DFT results

| crystal | symmetry | functional | lowest optical-branch frequency at the BZ center (negative for an imaginary mode) [1/cm] |
|---|---|---|---|
| Be2GeP4Ti | I-4 | DFT-PBEsol | 111.7 |